* Zr6NbZn5 in Immm: DFT (r2SCAN) worst-axis ρ0λ 19.8 ×10⁻¹⁶ Ω m²
* Ag2SnTe3 in Imm2: r2SCAN+rVV10 worst-axis ρ0λ 499 ×10⁻¹⁶ Ω m²
* Pt3Au5 in P2/m: DFT (r2SCAN) worst-axis ρ0λ 12.4 ×10⁻¹⁶ Ω m²
* PdAuAl in P-62m: DFT (r2SCAN) worst-axis ρ0λ 19.3 ×10⁻¹⁶ Ω m²
* Nb7Fe6B8 in P6/m: DFT (r2SCAN) worst-axis ρ0λ 55.2 ×10⁻¹⁶ Ω m²
* Fe3PtP4 in Pm: DFT (r2SCAN) worst-axis ρ0λ 59.2 ×10⁻¹⁶ Ω m², spin polarization P of the electric current 33 %
* AuGa2Se4 in P-42m: r2SCAN+rVV10 worst-axis ρ0λ 78.9 ×10⁻¹⁶ Ω m²
* AgZn3 in Cmcm: DFT (r2SCAN) worst-axis ρ0λ 10.3 ×10⁻¹⁶ Ω m²
* Sc3ZrCo8 in R3m: DFT (r2SCAN) worst-axis ρ0λ 15.6 ×10⁻¹⁶ Ω m², spin polarization P of the electric current 34 %
* HfRh4Ga3 in P4/mmm: DFT (r2SCAN) worst-axis ρ0λ 23.6 ×10⁻¹⁶ Ω m²
* Y2Pt5Cu2Ga in P4/mbm: DFT (r2SCAN) worst-axis ρ0λ 43.6 ×10⁻¹⁶ Ω m²
* Ba4Cu3Zn in Pmm2: DFT (r2SCAN) worst-axis ρ0λ 33.8 ×10⁻¹⁶ Ω m²
* Sr2Ag3Ga4Al in P-4m2: DFT (r2SCAN) worst-axis ρ0λ 26.7 ×10⁻¹⁶ Ω m²
* Y3FeGa3Sn2 in P-62m: DFT (r2SCAN) worst-axis ρ0λ 80.6 ×10⁻¹⁶ Ω m²
* Ir4Sn3Ge in Pm: DFT (r2SCAN) worst-axis ρ0λ 21.2 ×10⁻¹⁶ Ω m²
* Pt3GeSi2 in P21/m: DFT (r2SCAN) worst-axis ρ0λ 31.5 ×10⁻¹⁶ Ω m²